DFT results

compound & space group & case & functional & remark & quadrupole coupling eQVzz/h of ⁵⁵Mn [MHz] \\
\hline
HfSiO4 & I41/amd & Mn on Hf's site, charge +1, spin 2, about Cs symmetry, nucleus: Mn with 6 O at 1.89 to 2.10 Å, part of the defect and with the most spin & r2SCAN on HSE06 geometries & not checked against measurements; the ground state is unsure & -31.7 \\